{"formula": "AgF9Rb3Zn2", "sg": "No. 164", "xc": "r2SCAN", "Curie temp. [K]": 108}